Computed values

Compound & Symmetry & Theory & Result & observed \\
\hline
HfVNi2Ge4 & P4mm & r²SCAN & net magnetic moment μ 0.21 μB/atom & - \\
tin(IV) oxide & Ibam, no. 72 & GGA-PBEsol & mean high-frequency relative permittivity 3.877; static refractive index n(0) averaged over directions 1.969 & SnO2 (P42/mnm): refractive index = 2 (mean index); SnO2 (rutile, P42/mnm): electronic permittivity = 3.9 \\